Calculated properties

a-Ta₂O₅ with chemisorbed Ru(CO)₃(tmm·H) (OH: 4.7 nm⁻², bound through O, formed from Ru(tmm)(CO)₃ + O-H*), reaction Ru(CO)3(tmm·H)* + H2 → Ru(CO)2(tmm·H)(H2)* + CO, surface cell area 1.27 nm², p = 10 Pa by transition-state theory on ωB97M-V//r²SCAN+rVV10 (remark: not checked against measurements; a lower path may exist; one patch of a glass that a learned potential made; the slab has a lower form; with estimated vibrations) → common logarithm of the net per-site reaction rate in s⁻¹ at 150 °C, competition from other reactions ignored -9.0, common logarithm of the net per-site reaction rate in s⁻¹ at 250 °C, competition from other reactions ignored -6.6, common logarithm of the net per-site reaction rate in s⁻¹ at 350 °C, competition from other reactions ignored -4.9, common logarithm of the net per-site reaction rate in s⁻¹ at 450 °C, competition from other reactions ignored -3.7